DFT results

Task: estimate the r2SCAN meta-GGA result for the recoil ejection of SiCl from the surface of Si0.5Ge0.5(100)-(2×1), with one H on each dimer atom, then modified (H replaced by Cl: 0.8 per nm²) (kick along the outward normal to the group SiCl as a whole, which has 3 Si-Ge bonds to the surface and whose Si lies 1.94 Å below the highest atom, 1.22 nm² cell at 0 K) (remark: Bader's method divides the host's own bonds unreliably).
Answer: net Bader charge of the kicked silicon atom prior to recoil 0.93 e and average net atomic charge (Bader) per Ge atom bonded to it before the recoil is applied -0.12 e